Calculated properties

With r2SCAN molecular dynamics, we obtain for a recoiling N atom in GaN in P63mc (wurtzite structure, bonded to 4 Ga, 192-atom cell at 0 K, kicked along [0.11 0.08 -0.19 -1], 10° from pointing at a bonded neighbour, on a line that passes 0.3 Å from the Ga atom 1.9 Å ahead, one trajectory after a recoil of 32.6 eV) a kinetic energy of the struck atom (at 2.66 fs) of 26.62 eV, a kinetic energy of the struck atom (at 3.74 fs) of 17.89 eV, a kinetic energy of the struck atom (at 5.52 fs) of 3.19 eV, a kinetic energy of the struck atom (at 7.79 fs) of 10.82 eV, a kinetic energy of the struck atom (at 11.63 fs) of 16.08 eV and a kinetic energy of the struck atom (at 17.06 fs) of 10.07 eV.

Calculations on a lattice Hf atom given an initial recoil energy in hafnia (monoclinic baddeleyite structure, axes a < b < c, β = 99°, bonded to 7 O, 192-atom cell at 0 K, kicked about 3° off [-100], 46° from pointing at a bonded neighbour, on a line that passes 0.9 Å from the O atom 3.4 Å ahead, one trajectory after a recoil of 46.9 eV) with r2SCAN molecular dynamics yield a kinetic energy of the struck atom (at 9.21 fs) of 42.40 eV, a kinetic energy of the struck atom (at 12.42 fs) of 39.50 eV, a kinetic energy of the struck atom (at 19.13 fs) of 34.76 eV, a kinetic energy of the struck atom (at 28.17 fs) of 29.46 eV, a kinetic energy of the struck atom (at 40.76 fs) of 19.68 eV and a kinetic energy of the struck atom (at 61.93 fs) of 8.97 eV.

Calculations on a recoiling F atom in AlF3 (α-AlF3 structure, bonded to 2 Al, 176-atom cell at 0 K, kicked about 3° off [0001], 54° from pointing at a bonded neighbour, on a line that passes 0.8 Å from the F atom 4.1 Å ahead, one trajectory after a recoil of 15.7 eV) with r2SCAN molecular dynamics yield a kinetic energy of the struck atom (at 2.67 fs) of 15.03 eV, a kinetic energy of the struck atom (at 4.46 fs) of 13.93 eV, a kinetic energy of the struck atom (at 6.27 fs) of 12.50 eV, a kinetic energy of the struck atom (at 9.11 fs) of 10.18 eV, a kinetic energy of the struck atom (at 13.31 fs) of 7.28 eV and a kinetic energy of the struck atom (at 21.01 fs) of 4.12 eV.

Calculations on a lattice O atom given an initial recoil energy in IGZO (layered, Ga/Zn-ordered structure, axes b < a < c, bonded to 2 Ga and 2 Zn, 182-atom cell at 0 K, kicked along [-0.03 -1 -0.16], 44° from pointing at a bonded neighbour, on a line that passes 0.7 Å from the Ga atom 3.9 Å ahead, one trajectory after a recoil of 17.2 eV) with r2SCAN molecular dynamics (remark: may be off, as a trajectory didn't conserve energy well) yield a kinetic energy of the struck atom (at 3.12 fs) of 15.82 eV, a kinetic energy of the struck atom (at 3.91 fs) of 15.06 eV, a kinetic energy of the struck atom (at 5.5 fs) of 13.20 eV, a kinetic energy of the struck atom (at 8.9 fs) of 10.23 eV, a kinetic energy of the struck atom (at 12.78 fs) of 8.72 eV and a kinetic energy of the struck atom (at 19.33 fs) of 5.89 eV.

Calculations on a lattice P atom given an initial recoil energy in gallium(III) phosphide in F-43m (bonded to 4 Ga, 144-atom cell at 0 K, kicked along [-0.2 -1 -0.57], 29° from pointing at a bonded neighbour, on a line that passes 1.1 Å from the Ga atom 2.1 Å ahead, one trajectory after a recoil of 20.6 eV) with r2SCAN molecular dynamics (remark: may be off, as a trajectory didn't conserve energy well) yield a kinetic energy of the struck atom (at 436.98 fs) of 0.05 eV, a kinetic energy of the struck atom (at 654.2 fs) of 0.23 eV and a kinetic energy of the struck atom (at 977.69 fs) of 0.09 eV.